At the r²SCAN and r²SCAN+rVV10 level, Ba(AsF6)2 in No. 1 shows a maximum polar LO phonon wavenumber of 784 1/cm.
According to r²SCAN and r²SCAN+rVV10, Mg2TeSe in No. 122 has a maximum polar LO phonon wavenumber of 320 1/cm.
According to r²SCAN+U and HSE06, MnP4O12 in No. 4 has a maximum polar LO phonon wavenumber of 1373 1/cm.
At the r²SCAN and r²SCAN+rVV10 level, CaHPO3·H2O in No. 14 shows a maximum polar LO phonon wavenumber of 3494 1/cm.